Simulation summary

LiAuCuIn [F-43m], neutral point defect Cu(Li), 32-atom supercell, referenced to the pure elements / SevenNet-l3i5 (machine-learned potential) / formation energy E_f: 0.90 eV
TiCrC2 (11-20) surface [R-3m], thickness t = 4.4 Å / r²SCAN (remark: doubtful) / vacuum work function: 4.28 eV
ordered GeS0.5Te0.5 [Cm] / HSE06@PBE / calculated largest energy gap near the Fermi level: 0.632 eV / calculated HOMO-LUMO energy gap ΔEHL: 0.632 eV
Ta3CN2 (010) surface [Amm2], thickness t = 9.2 Å / DFT-LDA / vacuum work function: 4.52 eV
AlInBPAs2 [C2221] / PBE+D3 / conduction-band effective mass: 0.12 mₑ
NbMoS4 [P-6m2], neutral point defect S(Nb), 24-atom host supercell / PBE+D3(BJ) / average outward breathing displacement of the defect's nearest neighbours: 0.044 Å / largest displacement of a host atom: 0.137 Å
beta-Si3N4 [P63/m], Ga substituting for Si, 1 in 12 / GGA-PBEsol / unit cell dimension a: 7.682 Å / length of lattice vector c: 2.929 Å / mean dopant-site bond length (CN = 4): 1.871 Å / lattice volume change on a per-atom basis: 2.193 %
CoNiSi4 (101) surface [P4/mmm], thickness t = 9.2 Å / PBE+rVV10L / vacuum work function: 5.10 eV
ordered Sn0.25Si0.25Ge0.5 [P-4m2] / WC (remark: doubtful: it includes the strain energy of another functional's geometry) / enthalpy of mixing ΔH_mix from the F-43m end members SiGe and SnGe: 49.42 meV atom⁻¹
Ag2CuSn (010) surface [P21/m], thickness t = 6.8 Å / DFT-LDA / vacuum work function: 4.84 eV
FeNiZnSn [P4mm] / GGA-PBE / unit cell dimension a: 3.017 Å / length of lattice vector c: 6.381 Å / density: 8.537 g/cm^3 / mean nearest-neighbour (NN) spacing: 2.600 Å / shortest interatomic contact: 2.544 Å
rhombohedral nickel carbide / GGA-PBEsol / unit cell dimension a: 4.531 Å / length of lattice vector c: 12.80 Å; vs experimental value: a = 4.583, c = 12.99 Å (trigonal)